DFT results

compound; symmetry; functional; remark; enthalpy of formation [eV/atom]
Sc10CoNi; P-1; SevenNet-0 (machine-learned potential); -; -0.2
Ir4Ni4Pd; I4/mmm, #139; HSE; -; 0.0
InPd6Pt2; Immm, #71; SevenNet-0 (machine-learned potential); -; -0.2
orthorhombic lanthanum titanium trioxide; Pnma, #62; GGA-PBEsol; -; -3.3
ScZn2; P6/mmm; DFT-LDA; doubtful: it includes the strain energy of another functional's geometry; -0.4
GeTiZr; P-62m, #189; PET-MAD-S 1.6 (machine-learned potential); -; -0.8
AuPt3; Pmmm, #47; SevenNet-0 (machine-learned potential); -; 0.0
AsCuMg; P6_3mc, #186; BEEF-vdW; doubtful: it includes the strain energy of another functional's geometry; -0.3
Cs2F6Pb; P-3m1, #164; r²SCAN+SOC; -; -2.6
N3Ti2Zr; P-62c, #190; r²SCAN; -; -1.6
chalcopyrite In0.5Ga0.5Sb; -; WC; doubtful: it includes the strain energy of another functional's geometry; -0.1
Ca2GeIn2Sr; Cmcm, #63; HSE; doubtful: it includes the strain energy of another functional's geometry; -0.5
AgCNO; R-3, #148; DFT-LDA; doubtful: it includes the strain energy of another functional's geometry; 0.3
ordered GaP0.75Sb0.25; Cm, #8; AM05; doubtful: it includes the strain energy of another functional's geometry; -0.3
Hf2PtSe4Te2; Cm, #8; r²SCAN+rVV10; -; -1.0
PPd2Sn; Pnma, #62; r²SCAN+SOC; doubtful: it includes the strain energy of another functional's geometry; -0.4